Computed values

We ran ωB97X-D3(BJ) on gaseous W(CO)4(NCMe) (name: (acetonitrile)tetracarbonyltungsten) and found that its smallest C-W-N angle is 83 degrees.